DFT results

Within HSE06 on r2SCAN geometries, an O atom (bonded to 1 In and 2 Ga; 3.86 Å from the defect) at an O vacancy holding two H (charge +2; as one H on metal and a hydroxyl; the missing O was bonded to 2 In, 1 Ga and 1 Zn; nearest metals Ga at 1.9 Å, In at 2.2 Å, In at 2.6 Å, Zn at 2.6 Å and Zn at 3.5 Å) in low-density amorphous structure of InGaZnO4 at 4.75 grams per cubic centimetre (remark: such values missed their lab check; a learned potential made the glass) is found to have a C_Q (e²qQ/h) of ¹⁷O of 3.12 MHz.